First-principles data

Al3Sc (space group Pm-3m), Sb_Sc, Δμi ≤ 0 and vacancy E_f ≥ 0 as the only bounds on the rich limits, no limits from other compounds / optB86b-vdW on r2SCAN geometries (remark: not checked against measurements) / solution energy of Sb under Al-rich conditions, relative to bulk Sb: 2.22 eV / solution energy of Sb under Sc-rich conditions, relative to bulk Sb: 4.14 eV
Hf (space group P63/mmc), B–vacancy complex, B coordinated by 6 Hf, vacancy formation energy included, relative to α-rhombohedral boron / DFT-r2SCAN (remark: not checked against measurements; a site further from the vacancy may bind it more) / E_sol (no ZPE): 1.93 eV
indium interstitial in amorphous Zn2SiO4, total charge +3, EF halfway between the band edges, sample mean over cells with the metal at each cell's lowest-energy site / r2SCAN+rVV10 on r2SCAN geometries (remark: not checked against measurements; a learned potential made the glass) / incorporation energy with respect to bulk In: -1.25 eV / solution energy (atomic In reference): -3.90 eV
RhSi (space group Pnma), interstitial Ir / PBEsol on r2SCAN geometries (remark: not checked against measurements; it pushes an atom of Rh off its site) / heat of solution of Ir from bulk iridium: 3.06 eV